Simulation summary

HSE06 on r2SCAN geometries run on amorphous InGaZnO4 of low density (5.53 g/cm³), Ga atom (neighbours O at 1.84, 1.88 and 1.88 Å; H at 1.58 Å; nearest metal Zn at 2.91 Å; 1.58 Å from the defect) at an O vacancy holding two H (charge 0; as two H on metals; the missing O was bonded to 1 In and 2 Ga; nearest metals Ga at 1.6 Å, In at 2.2 Å, Ga at 2.5 Å, Zn at 2.9 Å and Ga at 3.6 Å) (remark: such values missed their lab check; a learned potential made the glass) finished: NQCC C_Q for Ga-71 = -19.1 MHz, asymmetry parameter of the nuclear quadrupole interaction = 0.84